First-principles data

Compound & Symmetry & Method & Atomic volume [Å3/atom] \\
\hline
Zr5Al2SiN & #12 & GGA-PBEsol & 17.5 \\